Simulation summary

Task: estimate the r2SCAN+rVV10 result for Mn2RhTe6 (P-31m).
Answer: exfoliation energy 24.5 meV/Å²

Task: estimate the r2SCAN+rVV10 result for MgPTe3 (C2/m).
Answer: exfoliation energy 16.2 meV/Å² and exfoliation energy without the dispersion term 3.35 meV/Å²

Q: What does r2SCAN+D4 give for TaRhTe4 (Pmn21)?
A: The exfoliation energy is 19.64 meV/Å².

Q: What does r2SCAN+rVV10 give for YGeTe3 (P21/m)?
A: The exfoliation energy is 21.2 meV/Å² and the exfoliation energy without the dispersion term is 5.61 meV/Å².

Task: estimate the r2SCAN+rVV10 result for Fe3GeTe2 (P63/mmc).
Answer: exfoliation energy 26.6 meV/Å²

Q: What does r2SCAN+D4 give for trigonal iridium ditelluride?
A: The exfoliation energy is 45.3 meV/Å² and the exfoliation energy without the dispersion term is 26.88 meV/Å².

Q: What does r2SCAN+D4 give for Si2Se (Pmmn) (orbitals: Se Si)?
A: The exfoliation energy is 22.0 meV/Å², the share of Se s at the top of a free layer's filled states is 0.00 %, the share of Se p at the top of a free layer's filled states is 82 %, the share of Si s at the top of a free layer's filled states is 0.00 %, the share of Si p at the top of a free layer's filled states is 16 % and the share of Se s at the bottom of a free layer's empty states is 5 %.

Q: What does r2SCAN+rVV10 give for Sb4Te5Se (P2/m)?
A: The exfoliation energy is 20.1 meV/Å².

Task: estimate the r2SCAN+D4 result for Ge5As2Te8 (P-3m1).
Answer: exfoliation energy 17.9 meV/Å²